Simulation summary

DD-PBE0 on HSE06 geometries run on monoclinic ZrO2 (P21/c), Ca on Zr's site next to Ta on Zr's site, charge -2, spin 1/2, about C1 symmetry, nucleus: Zr with 7 O at 1.98 to 2.34 Å, 3.9 Å from the atom with the most spin (remark: hardly checked against measurements for such a metal; the isotropic part lacks core polarization) finished: ⁹¹Zr dipolar hyperfine term T (A∥ = a_iso + 2T) = 1.31 MHz